Computed values

tetragonal Al₂SbAs (space group P4̄m2), K in an interstitial position (Kᵢ), atomically ordered alloy, each species in equilibrium with its pure elemental phase by r2SCAN+rVV10 with HSE06 band edges (remark: a lower state may be missing; not checked against measurements) -> defect formation energy E^f for a mid-gap Fermi level 1.49 eV, lowest-formation-energy charge state at midgap 1 e
Ga-doped Si₃Ge (P-4m2, 1.56% of Ge sites substituted, 1.9×10²⁰ cm⁻³), ordered-alloy model without spin-orbit coupling, periodic arrangement of neutral dopant atoms, undoped bulk r2SCAN cell dimensions by LAK on r2SCAN geometries (remark: the same calculation in HSE06 missed its lab check) -> computed bandgap shift upon doping, measured between the host-like band edges -0.032 eV
AlN(0001) covered with ¾ F per top-layer Al, recoil ejection of AlF2 from the surface, kick along the outward normal to the entire AlF₂ group with the ligands it shares with neighbours, 3 Al–N and 2 F–Al surface bonds, Al 1.69 Å beneath the top atom, cell area 1.00 nm², 0 K by r2SCAN molecular dynamics (remark: not checked against measurements) -> outward translational energy of desorbed AlF₂ (estimated, 18.94 eV recoil) 1.09 eV, outward translational energy of desorbed AlF₂ (estimated, 19.72 eV recoil) 2.64 eV
HfZrO₄ (HZO) (space group Pc), defect pair of substitutional N on the O site and substitutional Al on the Zr site (N(O)–Al(Zr)), polar orthorhombic phase, Hf and Zr in alternate (001) planes, charge +3, spin 1/2, on the O site with 1 Hf and 2 Zr at a mean 2.11 Å, about C1 symmetry, nucleus: Zr with 7 O at 2.09 to 2.30 Å, 3.01 Å from the atom with the most spin by PBEsol on HSE06 geometries (remark: the isotropic part is numerically unsure by about 3 MHz; the isotropic part lacks core polarization) -> isotropic hyperfine parameter a for zirconium-91 -4.57 MHz